shorted capacitor of polar (Pca21) Hf0.5Zr0.5O2 (001) on W(110) and under Mo(110), 8 cation planes thick, ordered alloy, bcc W and bcc Mo strained to fit the film, abrupt single-domain model, polarization counted from cubic fluorite, polarized toward the top interface | r²SCAN+rVV10 (remark: the same calculation in HSE06 missed its lab check) | φ_Bn at the interface where P points from the electrode into the film 1.55 eV | electron SBH at the interface on the head side of the polarization vector 1.43 eV | p-type SBH (polarization away from the interface) 3.06 eV | Schottky barrier for holes Φ_Bp (P toward the contact) 3.18 eV
alpha-germanium monotelluride, Zn replacing Ge (ZnGe), μ_i = μ_i(pure element) for every species | r²SCAN+rVV10 with HSE06 band edges (remark: not checked against measurements) | E_form (E_F at midgap) -0.39 eV | defect charge state q (E_F at midgap) 0.00 e
non-crystalline Ga-Zn oxide of metal composition Ga:Zn = 2:1, O atom (bonded to 3 Ga; 2.80 Å from the defect) at interstitial H (charge -1; as H on metal; nearest metals Ga at 1.6 Å, Ga at 2.1 Å, Ga at 2.9 Å, Zn at 3.1 Å and Zn at 3.2 Å) | DFT (r2SCAN) (remark: such values missed their lab check; a learned potential made the glass; usually not the lowest form at this charge; includes a lasting rearrangement of the glass) | C_Q(¹⁷O) 5.17 MHz | quadrupole asymmetry parameter η 0.60
Al in place of Hf paired with a vacancy of O at the 180° domain wall on (100) in polar orthorhombic (Pca21) Hf0.5Zr0.5O2, with the tetragonal pattern reversed and the polar layers in register, cations ordered in planes that alternate along c, charge +1, defect at (0, 0, 0) and (-0.25, -0.25, 0.25) of the non-polar parent's cell, 3-fold O site, one defect per 51 Å² of wall, wall moving with oxygen crossing the cation plane | r²SCAN+rVV10 (remark: not checked against measurements) | clean-wall barrier for an equal wall area 0.112 eV